Formula; Space group; Case; Method; Remark; Result
H8Mn3P2O12; P21/c; -; CHGNet 0.3.0 (machine-learned potential); not the ground state; bulk modulus 47 GPa
ordered Mg0.2Hg0.8Se0.4Te0.6; R3m; -; MACE-MPA-0 (machine-learned potential); without LO-TO splitting; highest zone-center phonon frequency 241 cm-1
Mo4AlRuN2; P-6m2; -; r2SCAN; -; density of states within about 0.2 eV of the Fermi level 0.620 states/eV per atom
ordered Cd2Ge0.5Si0.5O4; P2/m; +2.4% biaxial strain parallel to (010); GLLB-SC; -; mean electron effective mass 0.22 m_e
CoPt3Ni4; Imm2; -; r2SCAN; -; net magnetic moment 0.81 μB/atom
K5Br4I; C2/m; -; SCAN; -; mean electron effective mass 0.38 m_e
Hf3V2C3N2; I4/mmm; -; r2SCAN; -; formation energy -1.17 eV/atom
IrPtNi2Al4; R-3m; -; PBEsol; -; "density of states within about 0.2 eV of the Fermi level 0.407 states/eV per atom; shear modulus (Hill average) 57.54 GPa; Young's modulus (Hill average) 157.2 GPa; elastic constant C11 316.2 GPa; elastic constant C12 152.2 GPa; elastic constant C13 121.4 GPa"
BaRu3Cu2; P6/mmm; -; MACE-MPA-0 (machine-learned potential); -; volume 18.0 Å³/atom
Pb2MgSn2Se5; R-3m; on the lattice of Pb2MgSn2S5; mBEEF; -; density of states within about 0.2 eV of the Fermi level 0.029 states/eV per atom
Sr2Zr2N5; P4/mmm; -; r2SCAN; -; "density of states within about 0.2 eV of the Fermi level 0.513 states/eV per atom; shear modulus (Hill average) 37.14 GPa; Young's modulus (Hill average) 100.7 GPa; elastic constant C11 187.3 GPa; elastic constant C12 98.72 GPa; elastic constant C13 82.17 GPa"
Mn12Si5; R32; -; BEEF-vdW; -; "density of states within about 0.4 eV of the Fermi level 0.959 states/eV per atom; spin polarisation near the Fermi level 4.73 %; largest spin moment on one atom 1.830 μB"
Cr4HfSe8; P-3m1; -; HSE06; -; largest spin moment on one atom 3.141 μB
Nb3S5Se; P3m1; -; SevenNet-l3i5 (machine-learned potential); doubtful: it includes the strain energy of another functional's geometry; formation energy -0.97 eV/atom
AuSbO2; R-3m; -3% biaxial strain parallel to (0001); MACE-MPA-0 (machine-learned potential); -; "energy relative to the unstrained cell 9.514 meV/atom; mean in-plane stress, positive in tension -3.027 GPa"
Ta2AuAg; Pmma; -; PET-OMAD-S (machine-learned potential); -; formation energy 0.05 eV/atom
CoCuO4; Cmmm; -; PBEsol; doubtful; volume 9.0 Å³/atom
C10H2F4O2S; P-1; -; r2SCAN+D3(BJ); doubtful; hole mass (harmonic mean over directions) 5.818 m_e
HfV2Se6; C2/m; -; r2SCAN+rVV10; -; "density 6.281 g/cm³; mean distance to the nearest neighbour 2.516 Å; lattice constant a 13.82 Å; lattice constant b 3.520 Å; lattice constant c 8.660 Å; β of the conventional cell 108.8 °"
ordered InTe0.5Se0.5; Fmmm; -2.25% biaxial strain parallel to (010); SCAN+rVV10; -; "energy relative to the unstrained cell 6.323 meV/atom; mean in-plane stress, positive in tension -1.548 GPa"
ZnN6; C2; -2% biaxial strain parallel to (001); DD-r2SCANH; -; computed smallest direct gap 6.695 eV
Ti3Mo4; I4/mmm; under 2.5 GPa; EAM (force field); -; volume 16.1 Å³/atom
HfTiVSe6; Cm; -; BEEF-vdW; -; formation energy -0.99 eV/atom
Mn3O; P6322; cell parameters taken from Mn3N; rMS-RPBEl; doubtful: the cells may be in different spin or electronic states, so their differences needn't come from the stated change; net magnetic moment 1.29 μB/atom
InAl3N3Sb; Cm; -; HSE06; -; lowest optical phonon at the zone centre (negative if imaginary) 52.90 cm⁻¹
Ba2Au3Se2Te2; I4/mmm; -; MS-B86bl; doubtful: it includes the strain energy of another functional's geometry; formation energy -0.73 eV/atom
C8H8I4; P21/c; uniaxial ε_[010] = +3%, ε⊥ = 0; r2SCAN+D3(BJ); -; mean electron effective mass 1.84 m_e
TiSn2NbSe8; P3m1; -; r2SCAN+D3(BJ); -; "lattice constant a 3.683 Å; lattice constant c 24.68 Å; density 5.785 g/cm³; mean distance to the nearest neighbour 2.640 Å; shortest distance from Se to its first shell of neighbours 2.578 Å; longest distance from Se to its first shell of neighbours 2.674 Å"
LaAgZn2; Fm-3m; -; r2SCAN; -; formation energy -0.26 eV/atom
C8H14O4; P1; -; rVV10; -; "lattice constant a 5.588 Å; lattice constant b 6.155 Å; lattice constant c 6.500 Å; density 1.375 g/cm³; mean distance to the nearest neighbour 1.104 Å; shortest distance from C to its first shell of neighbours 1.097 Å"
Fe7Ni3; C2/m; -; PBEsol; -; volume 10.8 Å³/atom
BaAl2ZrO6; R32; -; HSE06@PBE; -; computed smallest direct gap 5.021 eV